Calculated properties

* unmodified gold (111), ordered monolayer of the phosphonic acid C11H26NO3P (R-PO(OH)2 → RPO3H* + ½ H2, R = 11-aminoundecyl), 4.58 × 10¹⁴ molecules/cm², 1 per cell: r²SCAN+rVV10 on rev-vdW-DF2 geometries (remark: not checked against measurements; without the herringbone reconstruction) reaction energy per molecule (from the uncoated surface and the gas, negative if favourable) -1.59 eV, work function of the uncoated surface 5.25 eV